MACE-MPA-0 (machine-learned potential) predicts that tetragonal Au1 Fe1 Pd6 in P4/mmm has a formation energy from the elements of -0.08 eV/atom.

DFT (PBE) predicts that a nanosheet of Al1 N1 (-1.6% equibiaxial in-plane strain) has an average nearest-neighbor distance of 1.781 Å, a distance between the outermost atomic planes of 0.000 Å, a d<sub>min</sub>(Al–first shell) of 1.781 Å and a maximum first-shell Al–neighbour separation r<sub>max</sub> of 1.781 Å.

HSEsol gives monoclinic Al1 N5 Sc3 Y1 in Cm a calculated direct band gap of 2.252 eV.

r2SCAN meta-GGA predicts that trigonal Al1 Ga1 N3 Sc1 in P3m1 has a formation energy from the elements of -1.29 eV/atom.

revPBE gives skutterudite NiSb<sub>3</sub> a density of electronic states g(E) within roughly 0.4 eV on either side of the Fermi level of 0.505 states/eV per atom.

r2SCAN meta-GGA gives monoclinic N6 Nb4 Ta1 Zr1 in C2/m (under biaxial strain of +2% in the (100) plane) a density of electronic states g(E) within roughly 0.4 eV on either side of the Fermi level of 0.300 states/eV per atom, a strain energy E<sub>s</sub> of 12.05 meV/atom and an average in-plane stress (σ<sub>xx</sub> + σ<sub>yy</sub>)/2 (tensile > 0) of 8.819 GPa.

r2SCAN+rVV10 predicts that MoCl in R-3m has a density of electronic states g(E) within roughly 0.2 eV on either side of the Fermi level of 0.896 states/eV per atom and an average band velocity magnitude at E<sub>F</sub> of 2.770 10⁵ m/s.

r2SCAN meta-GGA predicts that cubic Cu1 Y1 in Pm-3m has a density of electronic states g(E) within roughly 0.2 eV on either side of the Fermi level of 0.562 states/eV per atom and an average band velocity magnitude at E<sub>F</sub> of 6.144 10⁵ m/s.

DFT (PBE) predicts that ZnIn2SnO6 in P-6m2 has a formation energy from the elements of -1.37 eV/atom.

rev-vdW-DF2 gives a nanosheet of Bi3 Sb1 Te6 (uniaxial Δa/a<sub>0</sub> = +1%, with a the shortest lattice vector) (remark: doubtful) an ionization energy of 5.43 eV.

WC predicts that LiCdSn in P63/mmc has a calculated energy gap of 0.00 eV.

r2SCAN+D3(BJ) predicts that monoclinic S3 Te5 W4 in Pm (uniaxial ε_[010] = +2%, ε<sub>⊥</sub> = 0) has a density of electronic states g(E) within roughly 0.4 eV on either side of the Fermi level of 0.225 states/eV per atom, a strain energy E<sub>s</sub> of 4.626 meV/atom and a uniaxial stress (tension positive) of 3.010 GPa.